Computed values

monoclinic HfO2 (P21/c), F on O's site next to Nb on Hf's site, charge +1, spin 1/2, on the O site with 3 Hf at a mean 2.08 Å, about C1 symmetry, nucleus: Nb with 6 O at 1.99 to 2.21 Å and 1 F at 2.22 Å, part of the defect and with the most spin | DD-PBE0 on HSE06 geometries (remark: not checked against measurements) | ⁹³Nb quadrupole coupling constant e²Qq/h: 97.9 MHz